Calculated properties

Q: What does HSE06 give for an Y-for-Zn substitution in ordered Mg0.5Zn0.5Se [P-4m2] (atomically ordered alloy)?
A: The nearest-neighbor Y-Se distance (charge state +1) is 2.68 Å and the off-centre displacement of the Y atom at charge +1 is 0.01 Å.